Compound	Space group	Functional	Result
C21H14F2OS	P21	r²SCAN+rVV10	electric field gradient V$_{zz}$ at O 14.5 ×10²¹ V/m²; EFG asymmetry (O) 0.38; unsigned quadrupole coupling constant (QCC) of O 8.99 MHz; max. NQR freq. (O) 2.63 MHz; electric field gradient V$_{zz}$ at S -26.7 ×10²¹ V/m²; EFG asymmetry (S) 0.66
Sr$_2$LaSbO$_6$	R$\bar{3}$	r2SCAN	electric field gradient V$_{zz}$ at Sr 6.37 ×10²¹ V/m²; EFG asymmetry (Sr) 0.00; unsigned quadrupole coupling constant (QCC) of Sr 47.0 MHz; max. NQR freq. (Sr) 7.83 MHz; electric field gradient V$_{zz}$ at La 11.3 ×10²¹ V/m²; EFG asymmetry (La) 0.00
MoPd$_3$	Pmmn	r2SCAN	electric field gradient V$_{zz}$ at Mo -1.07 ×10²¹ V/m²; EFG asymmetry (Mo) 0.53; unsigned quadrupole coupling constant (QCC) of Mo 0.571 MHz; max. NQR freq. (Mo) 0.163 MHz
Rb$_2$AcNpTe$_4$	P2/m	r²SCAN+rVV10	electric field gradient V$_{zz}$ at Ac 5.94 ×10²¹ V/m²; EFG asymmetry (Ac) 0.55
FeCo$_2$GaN	P4/mmm	r2SCAN	electric field gradient V$_{zz}$ at Fe -2.36 ×10²¹ V/m²; EFG asymmetry (Fe) 0.00; electric field gradient V$_{zz}$ at Co -1.62 ×10²¹ V/m²; EFG asymmetry (Co) 0.79; unsigned quadrupole coupling constant (QCC) of Co 16.5 MHz; max. NQR freq. (Co) 3.29 MHz
YVO$_4$ (yttrium orthovanadate)	Cmcm	r2SCAN	electric field gradient V$_{zz}$ at Y 7.83 ×10²¹ V/m²; EFG asymmetry (Y) 0.60; electric field gradient V$_{zz}$ at V 1.69 ×10²¹ V/m²; EFG asymmetry (V) 0.15; unsigned quadrupole coupling constant (QCC) of V 2.13 MHz; max. NQR freq. (V) 0.455 MHz
RhIr5B4	C2/m	r2SCAN	electric field gradient V$_{zz}$ at Rh 6.38 ×10²¹ V/m²; EFG asymmetry (Rh) 0.02
BaSr$_3$Mg$_8$	P3m1	r2SCAN	electric field gradient V$_{zz}$ at Ba 1.27 ×10²¹ V/m²; EFG asymmetry (Ba) 0.00; unsigned quadrupole coupling constant (QCC) of Ba 7.27 MHz; max. NQR freq. (Ba) 3.64 MHz
YbNiH$_3$	Pm$\bar{3}$m	r2SCAN	electric field gradient V$_{zz}$ at Yb 0.00 ×10²¹ V/m²; electric field gradient V$_{zz}$ at Ni 0.00 ×10²¹ V/m²; electric field gradient V$_{zz}$ at H 0.39 ×10²¹ V/m²; EFG asymmetry (H) 0.00; unsigned quadrupole coupling constant (QCC) of H 0.027 MHz; max. NQR freq. (H) 0.020 MHz
Ba$_2$NiRhZn$_6$	R$\bar{3}$m	r2SCAN	electric field gradient V$_{zz}$ at Ba -2.50 ×10²¹ V/m²; EFG asymmetry (Ba) 0.03; unsigned quadrupole coupling constant (QCC) of Ba 14.3 MHz; max. NQR freq. (Ba) 7.13 MHz; electric field gradient V$_{zz}$ at Ni 3.99 ×10²¹ V/m²; EFG asymmetry (Ni) 0.01
Tl$_3$BiI$_4$Br$_2$	C2	r²SCAN+rVV10	electric field gradient V$_{zz}$ at Bi -7.76 ×10²¹ V/m²; EFG asymmetry (Bi) 0.15; unsigned quadrupole coupling constant (QCC) of Bi 79.2 MHz; max. NQR freq. (Bi) 13.2 MHz; electric field gradient V$_{zz}$ at Br 16.4 ×10²¹ V/m²; EFG asymmetry (Br) 0.51
SrCu$_2$In$_5$	Immm	r2SCAN	electric field gradient V$_{zz}$ at Sr 2.15 ×10²¹ V/m²; EFG asymmetry (Sr) 0.47; unsigned quadrupole coupling constant (QCC) of Sr 15.8 MHz; max. NQR freq. (Sr) 2.59 MHz; electric field gradient V$_{zz}$ at Cu 1.12 ×10²¹ V/m²; EFG asymmetry (Cu) 0.21
Zr$_5$As$_3$S	P6$_3$/mcm	r2SCAN	electric field gradient V$_{zz}$ at As 8.60 ×10²¹ V/m²; EFG asymmetry (As) 0.32; unsigned quadrupole coupling constant (QCC) of As 64.7 MHz; max. NQR freq. (As) 32.9 MHz; electric field gradient V$_{zz}$ at S -2.36 ×10²¹ V/m²; EFG asymmetry (S) 0.00
C3H5CdCl3N2	C2/c	r²SCAN+rVV10	electric field gradient V$_{zz}$ at Cd -3.07 ×10²¹ V/m²; EFG asymmetry (Cd) 0.59
MnH2Br4	P-1	r²SCAN+U+rVV10	electric field gradient V$_{zz}$ at Mn 3.47 ×10²¹ V/m²; EFG asymmetry (Mn) 0.28; unsigned quadrupole coupling constant (QCC) of Mn 27.7 MHz; max. NQR freq. (Mn) 8.19 MHz; electric field gradient V$_{zz}$ at H 1.46 ×10²¹ V/m²; EFG asymmetry (H) 0.03
VW$_4$Ir$_5$	P4/mmm	r2SCAN	electric field gradient V$_{zz}$ at V 1.48 ×10²¹ V/m²; EFG asymmetry (V) 0.34; unsigned quadrupole coupling constant (QCC) of V 1.86 MHz; max. NQR freq. (V) 0.394 MHz
C$_3$H$_{19}$NNa$_2$O$_{12}$P$_2$	P$\bar{1}$	r²SCAN+rVV10	electric field gradient V$_{zz}$ at N 2.77 ×10²¹ V/m²; EFG asymmetry (N) 0.27; unsigned quadrupole coupling constant (QCC) of N 1.37 MHz; max. NQR freq. (N) 1.12 MHz
Rb(NH3)2I	C2/c	r²SCAN+rVV10	electric field gradient V$_{zz}$ at Rb -2.25 ×10²¹ V/m²; EFG asymmetry (Rb) 0.58; unsigned quadrupole coupling constant (QCC) of Rb 7.28 MHz; max. NQR freq. (Rb) 3.84 MHz; electric field gradient V$_{zz}$ at N -7.74 ×10²¹ V/m²; EFG asymmetry (N) 0.03
BaCa3Br8	R-3m	r²SCAN+rVV10	electric field gradient V$_{zz}$ at Ba 7.45 ×10²¹ V/m²; EFG asymmetry (Ba) 0.00; unsigned quadrupole coupling constant (QCC) of Ba 42.5 MHz; max. NQR freq. (Ba) 21.3 MHz; electric field gradient V$_{zz}$ at Ca 1.66 ×10²¹ V/m²; EFG asymmetry (Ca) 0.38
Y$_5$Ni$_2$In$_4$	Pbam	r2SCAN	electric field gradient V$_{zz}$ at Ni 5.81 ×10²¹ V/m²; EFG asymmetry (Ni) 0.36; unsigned quadrupole coupling constant (QCC) of Ni 22.8 MHz; max. NQR freq. (Ni) 11.6 MHz
TiPd$_2$Bi	P4/mmm	r2SCAN	electric field gradient V$_{zz}$ at Ti 3.24 ×10²¹ V/m²; EFG asymmetry (Ti) 0.00; unsigned quadrupole coupling constant (QCC) of Ti 19.3 MHz; max. NQR freq. (Ti) 4.14 MHz; electric field gradient V$_{zz}$ at Pd -6.49 ×10²¹ V/m²; EFG asymmetry (Pd) 0.00
La$_2$Cu$_3$Ge	Fmmm	r2SCAN	electric field gradient V$_{zz}$ at Ge -1.94 ×10²¹ V/m²; EFG asymmetry (Ge) 0.18; unsigned quadrupole coupling constant (QCC) of Ge 9.18 MHz; max. NQR freq. (Ge) 1.53 MHz
SrHfGeO5	C2/c	r2SCAN	electric field gradient V$_{zz}$ at Sr 11.8 ×10²¹ V/m²; EFG asymmetry (Sr) 0.62; unsigned quadrupole coupling constant (QCC) of Sr 86.8 MHz; max. NQR freq. (Sr) 14.0 MHz; electric field gradient V$_{zz}$ at Hf -39.2 ×10²¹ V/m²; EFG asymmetry (Hf) 0.26
La6N2Se3S	C2/m	r2SCAN	electric field gradient V$_{zz}$ at N 0.23 ×10²¹ V/m²; EFG asymmetry (N) 0.60; unsigned quadrupole coupling constant (QCC) of N 0.112 MHz; max. NQR freq. (N) 0.101 MHz; electric field gradient V$_{zz}$ at S -0.35 ×10²¹ V/m²; EFG asymmetry (S) 0.54
BaAg$_2$TiO$_4$	I222	r2SCAN	electric field gradient V$_{zz}$ at Ag 14.0 ×10²¹ V/m²; EFG asymmetry (Ag) 0.84; electric field gradient V$_{zz}$ at Ba -8.46 ×10²¹ V/m²; EFG asymmetry (Ba) 0.34; unsigned quadrupole coupling constant (QCC) of Ba 48.3 MHz; max. NQR freq. (Ba) 24.6 MHz
Zr$_3$Ni$_4$Al$_2$	C2/m	r2SCAN	electric field gradient V$_{zz}$ at Al 3.56 ×10²¹ V/m²; EFG asymmetry (Al) 0.16; unsigned quadrupole coupling constant (QCC) of Al 12.6 MHz; max. NQR freq. (Al) 3.76 MHz
KInGe	P4/nmm	r2SCAN	electric field gradient V$_{zz}$ at K 0.17 ×10²¹ V/m²; EFG asymmetry (K) 0.00; unsigned quadrupole coupling constant (QCC) of K 0.255 MHz; max. NQR freq. (K) 0.127 MHz; electric field gradient V$_{zz}$ at In -5.35 ×10²¹ V/m²; EFG asymmetry (In) 0.00
RhAg$_2$Zn$_3$	Cmmm	r2SCAN	electric field gradient V$_{zz}$ at Rh 4.03 ×10²¹ V/m²; EFG asymmetry (Rh) 0.09
KThCu2P2	P-3m1	r2SCAN	electric field gradient V$_{zz}$ at K -2.22 ×10²¹ V/m²; EFG asymmetry (K) 0.00; unsigned quadrupole coupling constant (QCC) of K 3.24 MHz; max. NQR freq. (K) 1.62 MHz; electric field gradient V$_{zz}$ at Th 3.21 ×10²¹ V/m²; EFG asymmetry (Th) 0.00
PbUSn$_2$S$_6$	R3	r²SCAN+rVV10	electric field gradient V$_{zz}$ at Pb 7.75 ×10²¹ V/m²; EFG asymmetry (Pb) 0.00
Ca$_4$InGa	C2/c	r2SCAN	electric field gradient V$_{zz}$ at In -8.08 ×10²¹ V/m²; EFG asymmetry (In) 0.88; unsigned quadrupole coupling constant (QCC) of In 151 MHz; max. NQR freq. (In) 23.5 MHz; electric field gradient V$_{zz}$ at Ga 9.32 ×10²¹ V/m²; EFG asymmetry (Ga) 0.02
WRh$_5$Ir$_4$	P1	r2SCAN	electric field gradient V$_{zz}$ at W 7.17 ×10²¹ V/m²; EFG asymmetry (W) 0.32